First-principles data

Formula  Symmetry  System  Theory  Remark  Result
tetragonal ScHfZnIn(110) surface  P4mm, no. 99  t_film = 6.7 Å  GGA-PBEsol  -  density of states within about 0.2 eV of the Fermi level 1.010 states/eV per atom
monoclinic WTi3O8  C2, no. 5  N(O) (site 3 of 3), 1 of 24 replaced  HSE03  doubtful: the cells may be in different spin or electronic states, so their differences needn't come from the stated change  density of states within about 0.4 eV of the Fermi level 0.150 states/eV per atom; spin polarisation near the Fermi level 39.06 %; net spin moment of the cell 3.777 μB; largest spin moment on one atom 0.663 μB
monoclinic MoRu6  C2/m, no. 12  -  HSE06 hybrid DFT  -  density of states within about 0.2 eV of the Fermi level 0.811 states/eV per atom
LaCrCl3F3  Fmm2  -  r2SCAN+rVV10  doubtful  mean electron mass 1.36 m_e
CrFe3Ir4  I4/mmm  (100) surface, 7.5 Å film  GGA-PBEsol  doubtful  work function 5.10 eV
rhombohedral IrRh4(10-11) surface  R-3m, no. 166  t_film = 9.3 Å  N12  doubtful: it includes the strain energy of another functional's geometry  surface energy 2.69 J/m2
tetragonal SnTe3(110) surface  P4/mmm, no. 123  t_film = 15.7 Å  GGA-PBEsol  doubtful  density of states within about 0.2 eV of the Fermi level 0.366 states/eV per atom
tetragonal La2ScPt2  P4/mbm, no. 127  -  HISS  -  density of states within about 0.4 eV of the Fermi level 0.816 states/eV per atom
hexagonal Y2PTe  P6_3/mmc, no. 194  -  GGA-PBEsol  -  density of states within about 0.2 eV of the Fermi level 0.428 states/eV per atom; shear modulus (Hill average) 52.05 GPa; Young's modulus (Hill average) 128.3 GPa; elastic constant C11 133.1 GPa; elastic constant C12 45.83 GPa; elastic constant C13 55.49 GPa
rhombohedral CdHgZn2Te4  R3m, no. 160  -  HSEsol  -  computed widest gap near the Fermi level 1.092 eV; computed gap between filled and empty levels 1.092 eV
orthorhombic Li2FeSiO4  Pmn2_1, no. 31  -  HSE06 hybrid DFT  doubtful  computed widest gap near the Fermi level 3.639 eV
tetragonal Nb2Ru(001) surface  I4/mmm, no. 139  t_film = 4.8 Å  optB88-vdW  -  density of states within about 0.2 eV of the Fermi level 1.453 states/eV per atom
tetragonal Ba2Ca2PBiO  I4mm, no. 107  -  MS-B86bl  -  computed widest gap near the Fermi level 0.553 eV; computed gap between filled and empty levels 0.553 eV
trigonal HfPd3Te7Se  P3m1, no. 156  Ni(Pd) (site 3 of 3), 1 of 9 replaced  MACE-MPA-0 (machine-learned potential)  doubtful: it includes the strain energy of another functional's geometry  substitution energy 0.26 eV
triclinic La8Ga2Si  P-1, no. 2  -  HSE06 hybrid DFT  -  density of states within about 0.4 eV of the Fermi level 0.803 states/eV per atom
LiScTi2O6  Pmc21  neutral Ti-on-Sc antisite, 40-atom cell  vdW-DF-cx  -  net spin moment of the cell 1 μB; largest spin moment on one atom 0.654 μB